ionizing collision of an electron with a free RhH molecule yielding Rh + H⁺ + 2e by PBE0-D3(BJ)//ωB97X-D3(BJ) (remark: not checked against measurements; a ground state's spin is unsure; an atom's spin-orbit lowering may be too small) → thermochemical onset at 0 K 16.44 eV
the gas-phase dissociative ionization e⁻ + ScH(OMe)2 → Sc(OMe)2 + H⁺ + 2 e⁻ by ωB97M-V//ωB97X-D3(BJ) (remark: not checked against measurements) → thermochemical onset at 0 K 16.58 eV
gas-phase dissociative ionization e⁻ + Ir(iPr-amd)(CO)2 → Ir(CO)2 + iPr-amd⁺ (rearranged) + 2 e⁻, iPr-amd: N,N'-diisopropylacetamidinato by r2SCAN-D4//ωB97X-D3(BJ) (remark: not checked against measurements) → thermochemical onset at 0 K 10.21 eV
F⁻ formation from gaseous SiHF by electron-induced ion-pair dissociation, leaving SiH⁺ by PBE0-D3(BJ)//ωB97X-D3(BJ) (remark: not checked against measurements) → thermochemical onset at 0 K 10.81 eV
gas-phase dissociative ionization e⁻ + GaMe2(SiH3) → GaMe2 + SiH3⁺ + 2 e⁻ by B2GP-PLYP-D3(BJ)//ωB97X-D3(BJ) (remark: not checked against measurements) → thermochemical onset at 0 K 10.96 eV
gas-phase ion-pair formation e⁻ + Pt(MeCp)Me → PtMe⁻ + MeCp⁺ + e⁻ by ωB97M-V//ωB97X-D3(BJ) (remark: not checked against measurements; a ground state's spin is unsure) → thermochemical onset at 0 K 9.09 eV
gas-phase dissociative electron attachment e⁻ + CF2=C=CF2 → C3F3⁻ + F, parent molecule: tetrafluoroallene by PBE0-D3(BJ)//ωB97X-D3(BJ) (remark: not checked against measurements) → thermochemical onset at 0 K 3.11 eV
gas-phase dissociative electron attachment e⁻ + Me2S2 → CH3SSCH2 + H⁻, parent molecule: dimethyl disulfide by CCSD(T)//ωB97X-D3(BJ) (remark: not checked against measurements) → thermochemical onset at 0 K 3.33 eV
gas-phase EI fragmentation pathway IrH2 + e⁻ → IrH + H⁺ + 2e⁻ by CCSD(T)//ωB97X-D3(BJ) (remark: not checked against measurements) → thermochemical onset at 0 K 16.70 eV
gas-phase EI fragmentation RuH2(CO)2 + e⁻ → [RuH2(CO)]⁺ (rearrangement ion) + CO + 2e⁻ by CCSD(T)//ωB97X-D3(BJ) (remark: not checked against measurements; a ground state's spin is unsure) → thermochemical onset at 0 K 9.92 eV
the gas-phase ion-pair formation e⁻ + Rh(SiH3)(CO) → Rh(CO)⁺ + SiH3⁻ + e⁻ by ωB97M-V//ωB97X-D3(BJ) (remark: not checked against measurements; unsure, as CCSD(T) disagrees) → thermochemical onset at 0 K 8.94 eV
dissociative electron attachment to gas-phase IrO2I2 yielding IrOI2⁻ + O by PBE0-D3(BJ)//ωB97X-D3(BJ) (remark: not checked against measurements) → thermochemical onset at 0 K 0.55 eV
gas-phase dissociative electron attachment e⁻ + SiMe3(CH2tBu) → SiMe3⁻ + CH2tBu by r2SCAN-D4//ωB97X-D3(BJ) (remark: not checked against measurements) → thermochemical onset at 0 K 2.72 eV
electron-attachment-induced OH loss from gas-phase MoO2(OH) giving MoO2⁻ by r2SCAN-D4//ωB97X-D3(BJ) (remark: not checked against measurements) → thermochemical onset at 0 K 2.89 eV
electron-impact dissociative attachment of SiHCl2 gas forming SiHCl and Cl⁻ by ωB97M-V//ωB97X-D3(BJ) (remark: not checked against measurements) → thermochemical onset at 0 K -0.34 eV
the gas-phase dissociative ionization e⁻ + SnH3(NiPr2) → SnH3⁺ + NiPr2 + 2 e⁻ by r2SCAN-D4//ωB97X-D3(BJ) (remark: not checked against measurements) → thermochemical onset at 0 K 9.93 eV
dissociative electron ionisation of isolated BH(OH)2 (products: BH(OH), OH⁺, 2 e⁻) by B2GP-PLYP-D3(BJ)//ωB97X-D3(BJ) (remark: not checked against measurements) → thermochemical onset at 0 K 19.24 eV
the gas-phase dissociative electron attachment e⁻ + SiPhCl2 → SiCl2⁻ + Ph by PBE0-D3(BJ)//ωB97X-D3(BJ) (remark: not checked against measurements) → thermochemical onset at 0 K 1.28 eV
dissociative electron attachment to gas-phase SO2 yielding SO⁻ + O by B2GP-PLYP-D3(BJ)//ωB97X-D3(BJ) (remark: not checked against measurements) → thermochemical onset at 0 K 4.36 eV
dissociative electron ionisation of isolated Se(OH)2 (products: Se(OH), OH⁺, 2 e⁻) by ωB97M-V//ωB97X-D3(BJ) (remark: not checked against measurements) → thermochemical onset at 0 K 15.82 eV
gas-phase ion-pair formation e⁻ + SH(OEt) → SH⁻ + OEt⁺ (rearranged) + e⁻ by ωB97M-V//ωB97X-D3(BJ) (remark: not checked against measurements) → thermochemical onset at 0 K 6.54 eV
the gas-phase dissociative ionization e⁻ + Co(PF3)3 → Co(PF3)2 + PF3⁺ + 2 e⁻ by PBE0-D3(BJ)//ωB97X-D3(BJ) (remark: not checked against measurements; the double hybrid and the other functionals disagree) → thermochemical onset at 0 K 12.80 eV
gas-phase ion-pair formation e⁻ + AlMe(PH3) → Al(PH3)⁺ + CH3⁻ + e⁻ by ωB97M-V//ωB97X-D3(BJ) (remark: not checked against measurements) → thermochemical onset at 0 K 8.09 eV
gas-phase dissociative ionization e⁻ + WO2(OMe)2 → WO(OMe)2⁺ + O + 2 e⁻ by B2GP-PLYP-D3(BJ)//ωB97X-D3(BJ) (remark: not checked against measurements) → thermochemical onset at 0 K 14.21 eV
the gas-phase dissociative ionization e⁻ + nPrNH2 → CH3CH2CHNH2⁺ + H + 2 e⁻, parent molecule: propylamine by B2GP-PLYP-D3(BJ)//ωB97X-D3(BJ) (remark: this method's mean absolute error is over its lab check's limit) → thermochemical onset at 0 K 9.30 eV
the gas-phase dissociative electron attachment e⁻ + IrCp(CO)2 → Ir(CO)2 + Cp⁻ by ωB97M-V//ωB97X-D3(BJ) (remark: not checked against measurements) → thermochemical onset at 0 K 2.23 eV
dissociative electron attachment to gas-phase SnHBr3 yielding SnBr3⁻ + H by PBE0-D3(BJ)//ωB97X-D3(BJ) (remark: not checked against measurements) → thermochemical onset at 0 K -1.25 eV
electron-induced dipolar dissociation (DD) of an isolated AlS molecule into Al⁺ and S⁻ by ωB97M-V//ωB97X-D3(BJ) (remark: not checked against measurements; unsure, as CCSD(T) disagrees) → thermochemical onset at 0 K 7.69 eV
O⁻ formation from gaseous S(O)H by electron-induced ion-pair dissociation, leaving SH⁺ by B2GP-PLYP-D3(BJ)//ωB97X-D3(BJ) (remark: not checked against measurements) → thermochemical onset at 0 K 13.00 eV
gas-phase dissociative electron attachment e⁻ + SnMe2F → SnMe2⁻ + F by PBE0-D3(BJ)//ωB97X-D3(BJ) (remark: not checked against measurements) → thermochemical onset at 0 K 3.22 eV
gas-phase dissociative electron attachment e⁻ + SiMe3(NEtMe) → SiMe3 + NEtMe⁻ by PBE0-D3(BJ)//ωB97X-D3(BJ) (remark: not checked against measurements) → thermochemical onset at 0 K 3.31 eV
gas-phase dissociative ionization e⁻ + PdCp(NH2) → PdCp⁺ + NH2 + 2 e⁻ by r2SCAN-D4//ωB97X-D3(BJ) (remark: not checked against measurements) → thermochemical onset at 0 K 9.19 eV